Computed values

| Compound | Space group | Method | Total magnetic moment per atom [μB per atom] |
|---|---|---|---|
| Be(OH)2 | P212121 | DFT (r2SCAN) | 0.0 |
| PaTe<sub>5</sub> | Cmcm, orthorhombic | vdW-DF-cx | 0.0 |